Computed values

crystal, space group, case, method, remark, defect formation enthalpy ΔH_f [eV]
Nb2V3Al, #166, "neutral niobium vacancy defect, 24-atom cell, chemical potentials of the pure elements", r2SCAN+rVV10, doubtful: it includes the strain energy of another functional's geometry, 4.45
TaSSe, -, "neutral selenium vacancy defect in a sheet, 36-atom cell, chemical potentials of the pure elements", PET-MAD-S 1.6 (machine-learned potential), -, 2.44
Sc2TeS, P63/mmc, "neutral S vacancy, 32-atom cell, from the pure elements", HSE06, doubtful: it includes the strain energy of another functional's geometry, 5.00
Mn2FeGe3, #65, "neutral germanium vacancy defect (site 1 of 2), 36-atom cell, chemical potentials of the pure elements", PBEsol, -, 3.49
Cs2LiPO4, #36, "neutral cesium vacancy defect (7-fold site), 32-atom cell, chemical potentials of the pure elements", PBEsol, -, 4.15
Ti6Al2O, #225, "neutral aluminum vacancy defect, 36-atom cell, chemical potentials of the pure elements", r²SCAN, -, 4.15
ScRh2NiB, #123, "neutral boron vacancy defect, 30-atom cell, chemical potentials of the pure elements", r²SCAN, -, 1.23
Ni9ZnSi2, #123, "neutral antisite nickel on the silicon sublattice, 48-atom cell, chemical potentials of the pure elements", r2SCAN+rVV10, doubtful: it includes the strain energy of another functional's geometry, 2.12
MgZn7S7Te, #1, "neutral zinc vacancy defect (site 3 of 7), 32-atom cell, chemical potentials of the pure elements", r2SCAN+D3(BJ), doubtful: it includes the strain energy of another functional's geometry, 2.71
CrNbCN, #123, "neutral oxygen at an interstitial site, 32-atom cell, chemical potentials of the pure elements", PBEsol, -, 1.54
LaPd4P2, P42/mnm, "neutral P-on-Pd antisite, 28-atom cell, from the pure elements", r²SCAN, -, 0.77
SnGe13, Cm, "neutral Ge vacancy (site 5 of 13), 42-atom cell, Ge-rich", PBEsol, doubtful, 2.23
Ga3AlAs3Sb, #160, "neutral aluminum vacancy defect (next to 1 As and 3 Sb), 48-atom cell, chemical potentials of the pure elements", PBEsol, -, 1.50
HfCuGaAl, #47, "neutral antisite copper on the gallium sublattice, 32-atom cell, chemical potentials of the pure elements", PBEsol, -, 0.88
InAl7As7Sb, #8, "neutral arsenic vacancy defect (site 7 of 7), 48-atom cell, chemical potentials of the pure elements", PBEsol, doubtful, 3.79
CaHfV2O8, I-4m2, "neutral V vacancy (site 1 of 2), 36-atom cell, from the pure elements", PBEsol, -, 12.80